Calculated properties

formula & symmetry & method & remark & mixing enthalpy with respect to P4/mmm Ba$_{2}$ScNbO$_{6}$ and P4/mmm Sr$_{2}$ScNbO$_{6}$ [meV atom⁻¹] \\
\hline
BaSr$_{3}$Sc$_{2}$Nb$_{2}$O$_{12}$ & No. 99 & PBEsol0 & doubtful: it includes the strain energy of another functional's geometry & 1.090 \\